Computed values

Within r2SCAN with HSE06 band edges, Bi on Al's site in InAl3P4 in P-43m (an ordered alloy) (remark: spin-orbit coupling matters here, and is left out; the host's gap may be too narrow) is found to have a charge-state transition level (+/2+) referenced to the VBM of 0.54 eV, a charge-state transition level (+/2+) under the CBM of 1.87 eV, a charge-state transition level (0/+) referenced to the VBM of 1.16 eV and a donor ionization energy (0/+) of 1.24 eV. Within transition-state theory with Eckart tunneling on r2SCAN-D4//ωB97X-D3(BJ), the bimolecular gas-phase exchange GeH<sub>2</sub>(CH<sub>3</sub>)<sub>2</sub> + Al(CH<sub>3</sub>)<sub>3</sub> → GeH(CH<sub>3</sub>)<sub>3</sub> + AlH(CH<sub>3</sub>)<sub>2</sub> (remark: not checked against measurements) is found to have a log10 rate constant (cm3 molecule-1 s-1, 100 °C, high-P limit) of -27.2, a log10 rate constant (cm3 molecule-1 s-1, 200 °C, high-P limit) of -24.6, a log10 rate constant (cm3 molecule-1 s-1, 300 °C, high-P limit) of -22.9 and a log10 rate constant (cm3 molecule-1 s-1, 400 °C, high-P limit) of -21.7. Within r2SCAN+rVV10 on rev-vdW-DF2 geometries, an ordered monolayer of the carboxylic acid C11H5F17O2 (R-COOH → RCOO* + ½ H2, R = 1H,1H,2H,2H-perfluorodecyl) on clean Ni(111) single-crystal surface (2.75 molecules per nm², 1 per cell) (remark: this kind of calculation missed its lab check; such changes were mostly too negative) is found to have a WF shift vs. uncoated substrate of 0.43 eV. A recoiling Al atom in AlSb in F-43m (bonded to 4 Sb, 144-atom cell at 0 K, kicked about 3° off [100], 53° from pointing at a bonded neighbour, on a line that passes 2.0 Å from the Sb atom 4.7 Å ahead, one trajectory after a recoil of 14.3 eV) was studied in HSE06 on r2SCAN geometries (remark: not checked against measurements), where its maximum potential energy along the trajectory relative to the perfect crystal equals 12.07 eV. An In atom (bonded to 6 O; to 5 O without the defect; 3.97 Å from the defect) at an O vacancy (charge 0; the missing O was bonded to 2 In, 1 Ga and 1 Zn; nearest metals Ga at 2.2 Å, Zn at 2.2 Å, In at 2.3 Å, In at 2.6 Å and In at 3.0 Å) in amorphous In-Ga-Zn-O (In:Ga:Zn = 2:1:1) was studied in LAK on r2SCAN geometries (remark: such values missed their lab check, which had only other elements; a learned potential made the glass; includes a lasting rearrangement of the glass), where its ¹¹⁵In quadrupolar coupling constant C_Q equals -231 MHz. Within r2SCAN with semicore states, an O atom (bonded to 2 In, 1 Ga and 1 Zn at 1.85 to 2.64 Å) in amorphous In-Ga-Zn-O (In:Ga:Zn = 3:1:1) (defect-free, quenched sample 7) (remark: such values missed their lab check; a learned potential made the glass) is found to have an electric quadrupole coupling constant C_Q of the O-17 nucleus of 3.75 MHz. The reaction La-O + HF → La-F + H-O of one molecule with one La-O bond in amorphous La2Hf2O7 (at one 2.39 Å bond picked for a low transition state, with the attacked La bonded to 8 O, and the leaving O to 1 Hf and 2 La at angles of 100° and 115° to the bond, in the product) was studied in r2SCAN+rVV10 (remark: a learned potential made the glass; other bonds change too; the molecule falls apart with no barrier; the attacked bond doesn't fully break), where its interatomic distance from the attacked La center to the leaving-group O equals 2.58 Å, its distance between the attacked La and the F of the molecule equals 2.94 Å, its distance between the F of the molecule and the transferred H equals 1.64 Å and its d(O_leaving–H_transferred) equals 0.99 Å. a freestanding (100)-oriented Hf<sub>0.5</sub>Zr<sub>0.5</sub>O<sub>2</sub> thin film 6 cation layers thick, cut from the ferroelectric orthorhombic Pca2_1 phase (polar axis c, Hf and Zr in alternate planes, 1×2 cell, bare, doped with 1 Ce for Hf per 51 Å² cell, dopants in the outermost cation layer at the face with the lower vacuum level before doping) was studied in r2SCAN+rVV10 (remark: not checked against measurements; the doped film is only metastable; includes a lasting rearrangement of the host), where its mean Ce ECoN equals 4.5, its avg. bond length (Ce) equals 2.174 Å, its average Bader charge of Ce equals 2.34 e and its mean change in the vectors of bonds distant from the dopant sites equals 0.01 Å. He interstitial migration in zinc-blende InP (path: the lowest for long-range travel, charge 0) was studied in DFT (PBEsol) (remark: a rival form or path lies close; the same calculation in r2SCAN missed its lab check), where its ΔV<sub>m</sub> (> 0 if the migration barrier rises under compression) equals 2.4 Å3, its strain derivative of the migration barrier for biaxial strain in the (001) plane (tensile positive) equals -9 meV/%, its (∂E<sub>m</sub>/∂ε)_min over orientations, uniaxial stress along [110], tension positive equals -18 meV/% and its upper limit over orientations of the slope of hopping barrier versus tensile strain, uniaxial loading along [110] equals 9 meV/%. The reaction Me* → CH2* + H* (ligand's decomposition on a metal; following CH4 → Me* + H) on unpassivated Rh(111) surface (0.99 nm² cell) was studied in r2SCAN+rVV10 (remark: r2SCAN+rVV10's magnetism here may be an artefact), where its R(C-H) in the transition-state geometry, bond broken equals 1.59 Å and its lower bound on the imaginary mode frequency at the first-order saddle point equals 816 cm^-1. a regular Ga-O bond near the interface of SiO2 on the polar faces of GaN (0.0 Å into the GaN from interface 1, the Ga face, (0001), of GaN against SiO2, total charge 0, reaction: among the atoms of Ga-O + HF, a step that breaks Ga-O, Ga-F and O-H and forms Ga-F, Ga-O and O-H) was studied in RPBE + transition-state theory with a kT/h prefactor (remark: one path at one site in one model; a more direct path may be much lower; may include a change elsewhere in the stack; not checked against measurements), where its log10 of the ZPE-corrected forward rate constant in s⁻¹ at 125 °C equals 9.6, its log10 of the ZPE-corrected forward rate constant in s⁻¹ at 400 °C equals 11.2, its log10 of the ZPE-corrected reverse rate constant in s⁻¹ at 125 °C equals 0.1 and its log10 of the ZPE-corrected reverse rate constant in s⁻¹ at 400 °C equals 5.6. Within DFT (r2SCAN), a near-interface Ge dangling bond backed by three Ge, HfO<sub>2</sub> on Ge(001) (0.7 Å into the Ge from interface 2, the lower (001) face of Ge against HfO2, total charge 0, reaction: Ge-H + HF → Ge-F + H2) (remark: one path at one site in one model; an end point may not be fully relaxed; more than one step, with one saddle converged; HSE06 and r2SCAN have different tops; not checked against measurements) is found to have an activation energy of the reverse reaction of 1.12 eV. Within r2SCAN + Landauer transport, fcc Cu Σ27 (115)[1-10] STGB with N (interstitial, 3.01 solute atoms per nm²) (remark: this method missed its lab check on pure metals' clean boundaries; may depend on the cell's size; may not be converged) is found to have an excess specific resistance relative to the clean boundary of 0.259 fΩ m², an ASR (area-specific resistance) of 0.381 fΩ m², a R̄ of 30.1 % and an areal Landauer conductance of 0.7896 ×10¹⁵ S/m². A gain peak (mostly the Si-H stretch of SiH bonded to three Si; the higher in wavenumber of 2 such) in the infrared difference spectrum (after less before, reacting groups only, field normal to the surface, 20 cm-1 line width) of the step SiCl4(g) → SiCl3* + Cl* (at two bonded surface atoms (bare Si and bare Si)) on otherwise H-terminated Si(110) (1.3 nm² cell) was studied in r2SCAN+rVV10 (remark: the product may have lower forms), where its harmonic vibrational wavenumber ν̃ equals 2214 cm^-1. The band of the O-H stretch of weakly hydrogen-bonded OH bonded to Ga and W (one mode per cell) at the reacting site after the step O-WF5* + H2O → O-WF4(OH)* + HF (earlier: WF6 binds at O-H and loses F as HF) on amorphous InGaZnO<sub>4</sub> slab bearing 6.9 OH per square nanometer of surface (1.2 nm² cell) was studied in rev-vdW-DF2 (remark: one small patch, and a learned potential made the glass; the product may have lower forms), where its average length of the bonds undergoing the stretching vibration equals 0.981 Å. Ba/Nb co-substituted Hf<sub>0.5</sub>Zr<sub>0.5</sub>O<sub>2</sub> (monoclinic, P21/c) with cation fractions of 6.25% and 12.5%, respectively (stress-free, one quasi-random Hf13Zr13Nb4Ba2O64 cell) was studied in r2SCAN+rVV10 (remark: the monoclinic phase is strongly distorted), where its Z*(Nb), mean equals 6.22 e, its Z*(Hf), mean equals 5.25 e, its Z*(Zr), mean equals 5.34 e, its Z*(Ba), mean equals 2.88 e and its Z*(O), mean equals -2.63 e.